First-principles data

Within r²SCAN, Ca2Co3RuGa3Ge (Pmm2, orthorhombic) is found to have an elastic shear modulus of 34 GPa and an elastic modulus of 91 GPa.